{"compound": "gaseous SiF3(dmae)", "system": "name: (2-dimethylaminoethoxy)trifluorosilane", "method": "r2SCAN-D4//ωB97X-D3(BJ)", "remark": "not checked against measurements", "vertical ionization energy [eV]": 9.95, "adiabatic ionization energy (the cation is rearranged) [eV]": 7.77}
{"compound": "gaseous Nb(NtBu)", "system": "name: (tert-butylimido)niobium", "method": "PBE0-D3(BJ)//ωB97X-D3(BJ)", "remark": "not checked against measurements", "vertical ionization energy [eV]": 6.48, "adiabatic ionization energy [eV]": 6.48, "vertical electron affinity [eV]": 0.66, "adiabatic electron affinity [eV]": 0.71, "anion vertical detachment energy [eV]": 0.71}